Q: What does DFT (r2SCAN) give for Si at the Σ5 (001) twist grain boundary in bcc W (most stable site, one solute atom per 1.00 nm²)?
A: The shortest Si-W distance from the solute is 2.62 Å, the Bader charge of the Si solute is -0.51 e and the Voronoi volume of the Si solute is 15.6 Å³.